First-principles data

r2SCAN+rVV10 run on one W atom on free-standing monolayer 1T-SnS2 with one S vacancy in the upper face, where it lands from below finished: Bader effective charge of W, positive for electron loss = 1.31 e, Hirshfeld spin population of W, N↑ − N↓ = 1.87 μB, net spin moment = 2 μB, distance of closest approach between W and S atoms = 2.21 Å
transition-state theory with Eckart tunneling on r2SCAN-D4//ωB97X-D3(BJ) run on gas-phase silylation Cu(hfac)(vtms) + SiH4 → Cu(SiH3)(vtms) + Hhfac, Hhfac: hexafluoroacetylacetone (enol), hfac: hexafluoroacetylacetonate, vtms: vinyltrimethylsilane, SiC5H12 (remark: not checked against measurements) finished: base-10 logarithm of the limiting high-pressure rate constant k∞ in cm³ molecule⁻¹ s⁻¹ at 100 °C = -29.9, base-10 logarithm of the limiting high-pressure rate constant k∞ in cm³ molecule⁻¹ s⁻¹ at 200 °C = -26.3, base-10 logarithm of the limiting high-pressure rate constant k∞ in cm³ molecule⁻¹ s⁻¹ at 300 °C = -23.9, base-10 logarithm of the limiting high-pressure rate constant k∞ in cm³ molecule⁻¹ s⁻¹ at 400 °C = -22.3
rev-vdW-DF2 run on reaction Ti(CH3)Cl3(g) + 13/2 [AlH(CH3)2]2(g) → Al3Ti(s) + 7 Al(CH3)3(g) + 3 Al(CH3)2Cl(g) + 13/2 H2(g) (remark: this method missed its lab check, putting depositions too far uphill) finished: ΔE_rxn (electronic) = 2.59 eV, thermodynamic driving force as ΔG of reaction at 200 °C, each gas at 1 bar = -3.94 eV, thermodynamic driving force as ΔG of reaction at 300 °C, each gas at 1 bar = -5.20 eV, thermodynamic driving force as ΔG of reaction at 400 °C, each gas at 1 bar = -6.45 eV
RPBE//r2SCAN+rVV10 run on β-Si3N4(0001) with 6.0 NH2 and 6.0 NH per nm², etch step (*N)2(*NH)SiF + HCl(g) + NH3(g) → (*N)2SiClF···*NH2 + NH3(g) (HCl adding across the Si-N back bond (to *NH), with NH3 as the proton's relay), 1.50 nm² cell (remark: not checked against measurements) finished: E_rxn (non-interacting products minus non-interacting reactants) = 1.46 eV, E(adsorbed products) − E(separated reactants) = 1.34 eV, desorption energy E_des of the volatile product = 0.12 eV
B3LYP-D4/C-PCM run on sixth transition state in the aqueous cleavage of the Ge-O bond of Ge(OH)F2-OGe(OH)3 (a cluster model of GeO2) by OH⁻, 3 further explicit waters, etchant at 1 mol/L, associative path; at this point: Ge-O breaks finished: Ge-O bond distance (bond to the leaving group) = 2.860 Å, abs(ν_imag) = 33 cm^-1
r2SCAN+rVV10 run on W adatom on freestanding 1H-MoS₂ (monolayer, ε = 4% biaxial tension) with one S vacancy on each side, nearest to each other, at the transition state for passing through finished: vertical distance from the sheet midplane = 0.00 Å, Bader effective charge of W, positive for electron loss = 0.18 e, Hirshfeld spin population of W, N↑ − N↓ = 0.24 μB, net spin moment = 2 μB, distance of closest approach between W and Mo atoms = 2.35 Å, sheet distortion energy (E_dist) = 1.83 eV
r2SCAN+rVV10//rev-vdW-DF2 run on Ru(acac)2(CO) adsorbed on Ru(10-11), acac: acetylacetonate (remark: the same calculation in rev-vdW-DF2 missed its lab check; some starts fell apart, so it may be short-lived) finished: ΔE_form (ref. Ru(s), CH₄(g), H₂O(g), H₂(g)) = 9.06 eV
r2SCAN+rVV10 run on single GeS sheet adopting the SnS crystal structure, at -2% strain along the armchair axis with the other axis held, relaxed from a polar start (remark: not checked against measurements) finished: 2D stress in the armchair direction (tensile positive) = -0.41 N/m, zigzag component of the 2D stress (tension taken as positive) = -0.42 N/m